Computed values

When K2MnF5 (phase not stated) is measured, the density is 2.985 g/cm³ (298 K). When K2MnF5 (potassium manganese fluoride) [P4/mmm] is calculated with PBEsol (remark: not the ground state), the mass density is 2.786 g/cm³, the average nearest-neighbor distance is 2.144 Å, the a is 5.797 Å, the length of lattice vector c is 4.046 Å and the avg. NN distance at the K site (10 neighbors) is 2.888 Å.

When CoPdSi2 (cobalt palladium silicide) [P4mm] is calculated with r2SCAN, the mass density is 7.308 g/cm³, the average nearest-neighbor distance is 2.333 Å, the a is 3.168 Å, the length of lattice vector c is 5.016 Å and the avg. NN distance at the Co site (10 neighbors) is 2.581 Å.

When Rb2AgRuF6 (rubidium silver ruthenium fluoride) [Fm-3m] is calculated with r2SCAN, the mass density is 4.932 g/cm³, the average nearest-neighbor distance is 2.260 Å, the a is 8.729 Å and the avg. NN distance at the Ag site (6 neighbors) is 2.356 Å.

We ran r2SCAN on Sr6Al2O [Fm-3m] and found that its mass density is 3.323 g/cm³, its average nearest-neighbor distance is 2.824 Å, its a is 10.60 Å and its avg. NN distance at the Al site (12 neighbors) is 3.748 Å.

When Ir3Ge7-type Mo3Sb7 (under uniaxial strain of -2% in the [001] direction) is calculated with r2SCAN, the mass density is 8.569 g/cm³, the average nearest-neighbor distance is 2.804 Å, the minimum distance from Mo to its nearest neighbors is 2.791 Å, the longest Mo–X distance (X = first-shell neighbor) is 3.070 Å and the strain averaged over the two transverse directions is 0.647 %.

When intermetallic Hf5MoIr4 [P4/mmm] is calculated with r2SCAN, the mass density is 16.65 g/cm³, the average nearest-neighbor distance is 2.807 Å, the a is 3.328 Å, the length of lattice vector c is 15.82 Å and the avg. NN distance at the Ir site (8 neighbors) is 2.837 Å.

We ran r2SCAN on intermetallic ScTiRu [P-62m] and found that its mass density is 6.043 g/cm³, its average nearest-neighbor distance is 2.600 Å, its a is 6.518 Å, its length of lattice vector c is 4.345 Å and its avg. 1NN shell distance (Ru site) is 2.633 Å.

When intermetallic Mn3Co4Ga [Cmmm] is calculated with r2SCAN, the mass density is 8.455 g/cm³ and the average nearest-neighbor distance is 2.462 Å.

When InAlPBi [P3m1] is calculated with r2SCAN, the mass density is 5.519 g/cm³, the average nearest-neighbor distance is 2.516 Å, the a is 4.323 Å, the length of lattice vector c is 7.098 Å and the avg. NN distance at the Bi site (4 neighbors) is 2.748 Å.

When intermetallic Co6RhNi [Pmm2] is calculated with r2SCAN, the mass density is 9.598 g/cm³, the average nearest-neighbor distance is 2.461 Å, the a is 2.527 Å, the lattice constant b is 8.131 Å, the length of lattice vector c is 4.338 Å and the avg. NN distance at the Rh site (12 neighbors) is 2.534 Å.

When intermetallic NbAu [Pnma] is calculated with PBEsol, the mass density is 13.90 g/cm³, the average nearest-neighbor distance is 2.724 Å, the a is 10.88 Å, the lattice constant b is 4.522 Å, the length of lattice vector c is 5.631 Å and the avg. 1NN shell distance (Au site) is 2.921 Å.

We ran r2SCAN on intermetallic Mg3Pd4Ga2 [P-3m1] and found that its mass density is 7.635 g/cm³, its average nearest-neighbor distance is 2.667 Å, its a is 4.376 Å, its length of lattice vector c is 8.368 Å and its avg. NN distance at the Ga site (14 neighbors) is 2.883 Å.

When In3Se (indium selenide) [Imm2] is calculated with r2SCAN, the mass density is 6.414 g/cm³, the average nearest-neighbor distance is 2.847 Å, the a is 4.112 Å, the lattice constant b is 11.33 Å, the length of lattice vector c is 4.704 Å and the avg. NN distance at the Se site (10 neighbors) is 3.400 Å.

We ran r2SCAN on intermetallic Ti3V2Cr3 [Immm] and found that its mass density is 6.036 g/cm³, its average nearest-neighbor distance is 2.423 Å, its a is 3.016 Å, its lattice constant b is 4.451 Å, its length of lattice vector c is 16.45 Å and its avg. NN distance at the Cr site (8 neighbors) is 2.593 Å.

When MgZnHg4Te6 (magnesium zinc mercury telluride) [Cm] is calculated with HSE06, the mass density is 6.761 g/cm³, the average nearest-neighbor distance is 2.755 Å, the a is 7.927 Å, the lattice constant b is 13.72 Å, the length of lattice vector c is 7.927 Å and the ∠(a, c) of the conventional cell is 109.2 degrees.

We ran r2SCAN on intermetallic Au7Pt2 [P-31m] and found that its mass density is 19.25 g/cm³, its average nearest-neighbor distance is 2.871 Å, its a is 4.989 Å, its length of lattice vector c is 7.076 Å and its avg. NN distance at the Pt site (12 neighbors) is 2.875 Å.

When intermetallic V4Fe4Co [I4/mmm] is calculated with r2SCAN (remark: doubtful), the mass density is 7.449 g/cm³, the average nearest-neighbor distance is 2.422 Å, the a is 7.531 Å, the length of lattice vector c is 3.821 Å and the avg. NN distance at the Fe site (12 neighbors) is 2.558 Å.

When HfTa2Cu3Zn6 [Cmm2] is calculated with r2SCAN, the mass density is 10.71 g/cm³, the average nearest-neighbor distance is 2.594 Å, the a is 4.061 Å, the lattice constant b is 12.13 Å, the length of lattice vector c is 7.071 Å and the avg. NN distance at the Cu site (13 neighbors) is 2.752 Å.

When intermetallic Mo3Pt4Co [Cmm2] is calculated with r2SCAN, the mass density is 15.84 g/cm³, the average nearest-neighbor distance is 2.642 Å, the a is 5.412 Å, the lattice constant b is 7.754 Å, the length of lattice vector c is 5.631 Å and the avg. NN distance at the Pt site (12 neighbors) is 2.772 Å.

When intermetallic U2Cu2In [P4/mbm] is calculated with PBEsol (remark: not the ground state), the mass density is 12.35 g/cm³, the average nearest-neighbor distance is 2.692 Å, the a is 8.261 Å, the length of lattice vector c is 2.828 Å and the avg. NN distance at the Cu site (9 neighbors) is 2.806 Å.

We ran PBEsol on WMnAs (tungsten manganese arsenide) [P4/nmm] (remark: not the ground state) and found that its mass density is 11.44 g/cm³, its average nearest-neighbor distance is 2.527 Å, its a is 3.784 Å, its length of lattice vector c is 6.358 Å and its avg. NN distance at the W site (12 neighbors) is 2.705 Å.

When intermetallic CaMgAg2Al2 [P-3m1] is calculated with r2SCAN, the mass density is 4.420 g/cm³, the average nearest-neighbor distance is 2.786 Å, the a is 4.507 Å, the length of lattice vector c is 7.134 Å and the avg. NN distance at the Ag site (3 neighbors) is 2.603 Å.

We ran r2SCAN on In3S4 [Fd-3m] (+2% biaxial strain in the (001) plane) and found that its mass density is 4.609 g/cm³, its average nearest-neighbor distance is 2.594 Å, its minimum distance from S to its nearest neighbors is 2.572 Å, its longest S–X distance (X = first-shell neighbor) is 2.695 Å and its out-of-plane strain ε⊥ for the (001) orientation is -3.015 %.

Experimentally, PbCO3 (cerussite, Pnma) has a density of 6.6 g/cm³ (specific gravity). When PbCO3 [R32] is calculated with HSE06, the mass density is 5.882 g/cm³, the average nearest-neighbor distance is 1.543 Å, the a is 5.214 Å, the length of lattice vector c is 9.612 Å and the avg. NN distance at the Pb site (6 neighbors) is 2.564 Å.